Computed values

compound, system, method, remark, ΔE_overall per atom removed [eV]
HfF4(100), "reaction Hf* + 4 F* + 4 iPrOH(g) → Hf vacancy + Hf(OiPr)4(g) + 4 HF(g) at a top Hf atom (originally bonded to 6 F), 1.52 nm² cell", RPBE//r2SCAN+rVV10, r2SCAN+rVV10 missed its lab check on which materials etch, 3.02